Computed values

TaBeB (space group P-6m2) | DFT (PBEsol) | formation energy from the elements: -0.7 eV atom⁻¹
intermetallic V6RhGa (space group Pm-3, No. 200) | r2SCAN meta-GGA | minimum plasma frequency over all directions: 2.93 eV | plasma frequency maximized over polarization directions: 2.93 eV | r.m.s. velocity on the Fermi surface: 2.11 10⁵ m/s | resistivity–mean free path product: 13.6 10⁻¹⁶ Ω m² | resistivity–mean free path product along the most favorable axis: 13.6 10⁻¹⁶ Ω m² | resistivity × electron MFP, worst axis: 13.6 10⁻¹⁶ Ω m²